Computed values

Q: What does r2SCAN+rVV10 with HSE06 band edges give for a scandium oxybromide/In2Se3-tet heterobilayer (remark: this method failed a lab check: barrier for holes)?
A: The valence band offset ΔEv (positive if lower in the top layer) is 2.63 eV.

Q: What does r2SCAN+rVV10 with HSE06 band edges give for a lead iodide/WSTe heterobilayer (remark: this method failed a lab check: barrier for holes)?
A: The valence band offset ΔEv (positive if lower in the top layer) is 2.17 eV.